Task: estimate the DFT-HSE06 result for interstitial N in wurtzite cadmium selenide (P6_3mc).
Answer: nearest-neighbor N-Se distance (charge state +1) 1.74 Å, nearest-neighbor N-Se distance (charge state 0) 1.82 Å and nearest-neighbor N-Se distance (charge state -1) 1.90 Å